Simulation summary

Ni14ZnGa intermetallic (Amm2)
functional: r²SCAN
Ni 3d orbital occupancy per atom: 8.8
centre of gravity of the occupied Ni 3d states with respect to the Fermi energy: -2.22 eV
Zn 3d orbital occupancy per atom: 9.9
centre of gravity of the occupied Zn 3d states with respect to the Fermi energy: -7.71 eV
Ga 4s orbital occupancy per atom: 1.3
centre of gravity of the occupied Ga 4s states with respect to the Fermi energy: -8.01 eV

Ba6Y2Co4O15 (barium yttrium cobalt oxide) (P2/c)
functional: HSE
calculated lowest direct bandgap: 3.21 eV

ordered MgIn3.75Ga0.25 (P4/mmm)
functional: r²SCAN
Ga 4p orbital occupancy per atom: 1.7
centre of gravity of the occupied Ga 4p states with respect to the Fermi energy: -3.65 eV

SrCuTeO5 (C2/c)
functional: r²SCAN shifted to the HSE06 gap
n_∞: 1.95
high-frequency dielectric constant: 3.80
refractive index at a wavelength of 589 nm: 2.02
optical anisotropy Δn in the long-wavelength limit: 0.127
birefringence Δn at 589 nm: 0.161
Abbe no.: 14

MnBPO4(OH)2 (P3_121)
functional: r²SCAN+U
11 component of the elastic stiffness tensor in Voigt notation: 151 GPa
12 component of the elastic stiffness tensor in Voigt notation: 54.2 GPa
13 component of the elastic stiffness tensor in Voigt notation: 57.1 GPa
33 component of the elastic stiffness tensor in Voigt notation: 159 GPa
44 component of the elastic stiffness tensor in Voigt notation: 34.4 GPa
14 component of the elastic stiffness tensor in Voigt notation: -0.7 GPa

Ca4P6O19 (P-1)
functional: r²SCAN
average QTAIM charge of Ca: 1.68 e
average QTAIM charge of P: 3.88 e
average QTAIM charge of O: -1.58 e

Mg3Ni2AuIn3 (P-62m)
functional: r²SCAN
Ni 3d orbital occupancy per atom: 9.0
centre of gravity of the occupied Ni 3d states with respect to the Fermi energy: -1.53 eV
Au 5d orbital occupancy per atom: 9.7
centre of gravity of the occupied Au 5d states with respect to the Fermi energy: -5.54 eV
In 5s orbital occupancy per atom: 1.4
centre of gravity of the occupied In 5s states with respect to the Fermi energy: -5.94 eV

BaLaIn intermetallic (P4/nmm)
functional: r²SCAN
mean imaginary part of the interband dielectric function from 800 to 2500 nm: 25

Ti7O13 (titanium oxide) (P-1)
functional: r²SCAN+U
B/G ratio: 2.10
longitudinal sound velocity: 8.71 km/s
transverse elastic wave velocity v_t: 4.70 km/s
Debye-averaged speed of sound: 5.24 km/s
Debye temperature (Θ_D): 710 K
κ_min: 2.1 W m⁻¹ K⁻¹

SrAg2InF8 (strontium silver indium fluoride) (P-1)
functional: r²SCAN
24 component of the elastic stiffness tensor in Voigt notation: 6.8 GPa
25 component of the elastic stiffness tensor in Voigt notation: 1.1 GPa
26 component of the elastic stiffness tensor in Voigt notation: -6.2 GPa
34 component of the elastic stiffness tensor in Voigt notation: 12.5 GPa
35 component of the elastic stiffness tensor in Voigt notation: -3.5 GPa
36 component of the elastic stiffness tensor in Voigt notation: -6.4 GPa

TlCuTcF6 (thallium copper technetium fluoride) (P312)
functional: r²SCAN
V/N: 17.7 Å³ per atom

PrPt5 intermetallic (P6/mmm)
functional: r²SCAN
average QTAIM charge of Pr: 1.86 e
average QTAIM charge of Pt: -0.37 e

Cu2CdI3Br (Cm)
functional: r²SCAN+rVV10
average QTAIM charge of Cu: 0.42 e
average QTAIM charge of Cd: 0.85 e
average QTAIM charge of I: -0.38 e
average QTAIM charge of Br: -0.54 e

Mg4RhBi intermetallic (C2/c)
functional: r²SCAN
real dielectric function ε_1(633 nm): 2.4
imaginary part of the dielectric function at 633 nm: 20

BaCaAu2 (Amm2)
functional: r²SCAN
real dielectric function ε_1(633 nm): -3.6
imaginary part of the dielectric function at 633 nm: 6.6

Cs3GaSe3 (cesium gallium selenide) (P2_1/c)
functional: r²SCAN+rVV10
shortest Ga–Se distance: 2.38 Å
shortest Cs–Se distance: 3.44 Å